Compound & Space group & Case & Theory & Result \\
\hline
Al$_6$Ga$_2$N$_7$P & #156 & Zn incorporated on the Ga sublattice ($\mathrm{Zn_{Ga}}$) (next to 1 N), dopant: Zn, 12.5% & optPBE-vdW & density of states N(E) averaged over approximately E$_F$ ± 0.4 eV 0.051 states/eV per atom \\
(010) CuPtLa$_2$Mg$_4$ surface & #38 & 6.5 Å slab & PBEsol & workfunction 3.23 eV \\